{"formula": "a-SiO2 with a surface OH coverage of 4.1 per nm²", "case": "reaction O-H* + Hf(NEtMe)4 → O-Hf(NEtMe)3* + HNEtMe (Hf(NEtMe)4 = tetrakis(ethylmethylamido)hafnium) at a full inhibitor layer of trimethoxy(propyl)silane (bound by Si(nPr)(OMe)3 + H* → SiC5H13O2* + CH4O; 2.8 per nm²), less one molecule per cell,, 1.45 nm² cell, gas at 10 Pa", "xc": "transition-state theory on optB88-vdW//r²SCAN+rVV10", "remark": "not checked against measurements; one patch of a glass that a learned potential made; the slab has a lower form; with estimated vibrations", "Arrhenius activation energy for product desorption into the gas phase at 250 °C [eV]": 0.73, "log10 of the first-order rate constant for desorption of the gaseous product in s⁻¹ at 250 °C": 11.1}
{"formula": "amorphous Si3N4 with 4.3 NH2 and 4.3 NH per nm²", "case": "reaction Ru(tmm)(CO)3 → Ru(tmm)(CO)2* + CO (Ru(tmm)(CO)3 = tricarbonyl(trimethylenemethane)ruthenium) at a full inhibitor layer of butanal (bound by butanal → C4H8O*; 0.9 per nm²), 1.16 nm² cell, gas at 10 Pa", "xc": "transition-state theory on ωB97M-V//r²SCAN+rVV10", "remark": "not checked against measurements; its edge-sharing tetrahedra may be unusually reactive; one patch of a glass that a learned potential made; the slab has a lower form; with estimated vibrations", "Arrhenius activation energy for product desorption into the gas phase at 250 °C [eV]": 0.30, "log10 of the first-order rate constant for desorption of the gaseous product in s⁻¹ at 250 °C": 11.4}